First-principles data

[DD-PBE0 on HSE06 geometries] 4H-SiC, In_Si, 4H polytype, charge 0, spin 1/2, on the hexagonal site of Si, about C1 symmetry, nucleus: C with 3 Si at 1.85 to 1.86 Å and 1 In at 2.18 Å, with the most spin: ¹³C isotropic hyperfine parameter a_iso = 22.6 MHz, dipolar ¹³C hyperfine coupling constant T (A∥ = a_iso + 2T) = 26.5 MHz, net unpaired spin inside the atomic Voronoi polyhedron = 0.270 electrons